DFT results

When Al3PAs2 (P-3m1) is calculated with PET-OMat-S (machine-learned potential), the lowest optical phonon at the zone centre (negative if imaginary) is 71.76 cm⁻¹.
We ran TM on cubic V3Si ([110]–[001] shear strain: +2.25%) (remark: doubtful: the cell may not be fully relaxed) and found that its density of states within about 0.2 eV of the Fermi level is 1.449 states/eV per atom, its energy relative to the unstrained cell is 1.607 meV/atom and its shear stress is 1.289 GPa.
When Pt4Mg3Al (I4/mmm, #139) is calculated with DFT (PBEsol), the formation energy is -0.9 eV per atom.
We ran hybrid DFT (HSE06) on CSe2 (Pa-3, #205) (pressurized to 1.5 GPa) and found that its mean electron effective mass is 1.38 electron masses.